| crystal | space group | case | theory | remark | result |
|---|---|---|---|---|---|
| Ba3LaO4(010) slab | C2/m, No. 12 | 5.7 Å slab | r2SCAN | - | density of states within about 0.2 eV of the Fermi level 0.261 states/eV per atom |
| In2B2PAs3(010) slab | Cm, No. 8 | 9.3 Å slab | HSE12s | doubtful: it includes the strain energy of another functional's geometry | surface energy 0.3 J/m² |
| ordered Sn0.5Ge1.5SiN4 | R-3m, No. 166 | neutral tin vacancy, 56-site supercell | vdW-DF-cx | doubtful: the moment doesn't fit the electron count, so bands are partly filled on this k-mesh | net spin moment of the cell 3.828 μB; largest spin moment on one atom 0.331 μB |
| Zr4SiC2 | P21/m | neutral Si vacancy, 28-atom cell | r2SCAN | - | density of states within about 0.4 eV of the Fermi level 0.525 states/eV per atom |
| CaNi2In2(010) slab | C2/m, No. 12 | 6.0 Å slab | r2SCAN+rVV10 | - | calculated band gap 0.0 eV |
| Mg2Ga2Al3 | C2/m, No. 12 | - | vdW-DF3-opt1 | doubtful: it includes the strain energy of another functional's geometry | formation energy -0.1 eV per atom |
| PdSi2P3 | Imm2, No. 44 | arsenic-on-phosphorus substitution (next to 2 Pd and 2 Si), substitution level 1/15 | HSE06 | - | density of states within about 0.4 eV of the Fermi level 0.095 states/eV per atom |
| W2B | I4/mcm, No. 140 | bismuth-on-tungsten substitution, substitution level 1/16 | r2SCAN | - | density of states within about 0.4 eV of the Fermi level 0.477 states/eV per atom |
| RhCo2Ni | P3m1 | (11-20) surface, 7.7 Å film | HSE06 | - | work function 4.2 eV |
| TaSe2 | P-6m2, No. 187 | sodium-on-tantalum substitution (site 3 of 3), substitution level 1/12 | rev-vdW-DF2 | doubtful: it includes the strain energy of another functional's geometry | substitution energy 2.1 eV |
| Ba2ZnIn | - | film with its surfaces parallel to the (110) planes, approximately 14 Å thick | PBEsol | - | calculated band gap 0.0 eV |
| HfNi2Si2 | I4/mmm, No. 139 | iron-on-silicon substitution, substitution level 1/10 | HSE06 | doubtful | substitution energy 2.4 eV |
| W2RuPt(100) slab | I4/mmm, No. 139 | 3.9 Å slab | r2SCAN | - | density of states within about 0.2 eV of the Fermi level 0.751 states/eV per atom |
| La2AgAl7 | P4mm, No. 99 | gallium-on-aluminum substitution (site 4 of 5), substitution level 1/28 | HSE06 | - | density of states within about 0.4 eV of the Fermi level 0.292 states/eV per atom |
| TiCoAgAl(110) slab | P4mm, No. 99 | 12.1 Å slab | PBEsol | - | work function 4.3 eV |
| Pb3Sn3SeTe5 | P2/m, No. 10 | aluminum-on-lead substitution (next to 6 Te), substitution level 1/6 | r2SCAN | - | substitution energy 0.9 eV |